Task: estimate the PET-OMAD-S (machine-learned potential) result for NaAgC2 (P4/mmm).
Answer: volume 18 Å³ per atom

Task: estimate the hybrid DFT (HSE06) result for ordered ZnTe₀.₂₅S₀.₇₅ (P4̄3m).
Answer: theoretical band gap 2.3 eV